Calculated properties

S2Se4Sn2Ti (P-3m1, #164), point defect Zr_Ti, 1 of 4 replaced; MACE-MPA-0 (machine-learned potential) (remark: doubtful: it includes the strain energy of another functional's geometry); substitution energy -0.74 eV
γ′-Co3Ta, point defect Cr_Ta, 1 of 8 replaced; MACE-MPA-0 (machine-learned potential); substitution energy 1.41 eV
Ag2AsO6V (P-1, #2), point defect P_As, 1 of 4 replaced; GAM (remark: doubtful: it includes the strain energy of another functional's geometry); substitution energy -3.53 eV
Ca4MgIn3 (R-3m), Si substituting for In (14-fold site), 1 in 12; SevenNet-l3i5 (machine-learned potential); substitution energy 0.37 eV
chalcostibite copper antimony disulfide, point defect Pt_Cu, 1 of 8 replaced; PBEsol; substitution energy 0.98 eV
Bi2Te3-type indium(III) telluride, point defect Sc_In, 1 of 14 replaced; PBEsol (remark: doubtful: it includes the strain energy of another functional's geometry); substitution energy -1.96 eV
AuPd2Se3 (P-3m1, #164), point defect Cu_Au, 1 of 6 replaced; rev-vdW-DF2 (remark: doubtful: it includes the strain energy of another functional's geometry); substitution energy 0.24 eV
Pt9TiV2 (P4/mmm, #123), point defect Ta_V, 1 of 8 replaced; r2SCAN; substitution energy -0.91 eV
CuTi5 (Cmmm, #65), point defect Ni_Cu, 1 of 6 replaced; r2SCAN; substitution energy -0.31 eV
ordered Sn0.5GeSi1.5N4 (Imm2, #44), point defect O_N (next to 2 Ge and 2 Si), 1 of 16 replaced; LDA (remark: doubtful: it includes the strain energy of another functional's geometry); substitution energy -0.83 eV
Co3Si2 (P-3m1, #164), point defect Al_Si, 1 of 12 replaced; HSE06; substitution energy 0.97 eV
Hf2MoN2Ti (Amm2, #38), point defect S_N (next to 4 Hf, 1 Mo and 1 Ti), 1 of 8 replaced; SevenNet-0 (machine-learned potential); substitution energy 1.66 eV
Bi2O9Si3 (P63/m, #176), point defect Re_Si, 1 of 6 replaced; r2SCAN (remark: doubtful: two programs disagree under PBEsol); substitution energy 7.01 eV
Au2Nb (P6/mmm, #191), point defect Al_Nb, 1 of 9 replaced; PET-MAD-S 1.6 (machine-learned potential); substitution energy 0.07 eV
CSnTi3 (C2/m, #12), point defect Ta_Ti (site 2 of 2), 1 of 18 replaced; PET-MAD-S 1.6 (machine-learned potential) (remark: doubtful); substitution energy 0.74 eV
AsCoFe (P-62m, #189), point defect Ru_Fe, 1 of 9 replaced; PET-OMat-S (machine-learned potential); substitution energy -0.03 eV
Al12W (Im-3, #204), point defect Rh_W, 1 of 4 replaced; MS0 (remark: doubtful: it includes the strain energy of another functional's geometry); substitution energy -1.91 eV
Rh2O3(II)-type alumina, point defect Pd_Al, 1 of 16 replaced; r2SCAN+D3(BJ) (remark: doubtful: it includes the strain energy of another functional's geometry); substitution energy 8.09 eV
delafossite silver indium oxide (R-3m, #166), point defect Bi_Ag, 1 of 7 replaced; HSE06 (remark: doubtful: it includes the strain energy of another functional's geometry); substitution energy 0.70 eV
IGZO (R3m, #160), point defect Zr_Zn, 1 of 7 replaced; HSE06 (remark: doubtful: it includes the strain energy of another functional's geometry); substitution energy -2.06 eV
alpha-lithium nitride, point defect C_N, 1 of 8 replaced; WC (remark: doubtful: it includes the strain energy of another functional's geometry); substitution energy 3.86 eV
In2Si2O7 (C2/m), Ag substituting for In, 1 in 6; r2SCAN+rVV10; substitution energy 5.93 eV
Ag9LaZn3 (P-1, #2), point defect Mg_Ag (10-fold site), 1 of 18 replaced; PBEsol; substitution energy -0.28 eV
Ba2Cl2O2Zn (C2/m, #12), point defect Sb_Zn, 1 of 6 replaced; r2SCAN+D3(BJ); substitution energy 2.54 eV